Calculated properties

According to detailed balance with unit sticking on optB88-vdW//rev-vdW-DF2, N/Ti-terminated TiN(100) with adsorbed CH3NCH2 (remark: the same calculation in rev-vdW-DF2 missed its lab check on binding energies) has a log10 of the desorption rate constant in s⁻¹ (200 °C) of 5.4, a log10 of the desorption rate constant in s⁻¹ (300 °C) of 7.3 and a log10 of the desorption rate constant in s⁻¹ (400 °C) of 8.6.
According to detailed balance with unit sticking on r2SCAN+rVV10//rev-vdW-DF2, MoOCl2 adsorbed on Mo(110) (remark: the same calculation in rev-vdW-DF2 missed its lab check on binding energies; some starts fell apart, so it may be short-lived) has a log10 of the desorption rate constant in s⁻¹ (200 °C) of -36.4, a log10 of the desorption rate constant in s⁻¹ (300 °C) of -26.9 and a log10 of the desorption rate constant in s⁻¹ (400 °C) of -20.2.
According to detailed balance with unit sticking on optB88-vdW//rev-vdW-DF2, the CO adsorbate on Ir(211) (remark: the same calculation in rev-vdW-DF2 missed its lab check on binding energies) has a log10 of the desorption rate constant in s⁻¹ (200 °C) of -9.1, a log10 of the desorption rate constant in s⁻¹ (300 °C) of -4.8 and a log10 of the desorption rate constant in s⁻¹ (400 °C) of -1.9.
According to detailed balance with unit sticking on r2SCAN+rVV10//rev-vdW-DF2, Si(CH3)3(OC(CH3)(CHC(CH3)(O))) adsorbed on Cu(111) (remark: the same calculation in rev-vdW-DF2 missed its lab check on binding energies) has a log10 of the desorption rate constant in s⁻¹ (200 °C) of 4.9, a log10 of the desorption rate constant in s⁻¹ (300 °C) of 7.2 and a log10 of the desorption rate constant in s⁻¹ (400 °C) of 8.9.